Computed values

* L12 PtFe3 (111) surface in Pm-3m, 8.5 Å slab: DFT-PBEsol (remark: doubtful) spin polarization ratio near the Fermi energy -59.53 %
* ordered Hf0.75Zr0.25O2 in P-4m2, neutral point defect Zr_Hf (site 1 of 2), 48-atom simulation cell, with respect to the elemental phases: PET-OMat-S (machine-learned potential) defect formation enthalpy ΔH_f 0.27 eV